DFT results

Q: What does r2SCAN give for ZrNiIr (P63/mmc)?
A: The incompressibility is 221 GPa.

Q: What does r2SCAN+rVV10 give for Hg2Cd2ZnTe5 (I-4m2)?
A: The incompressibility is 45 GPa.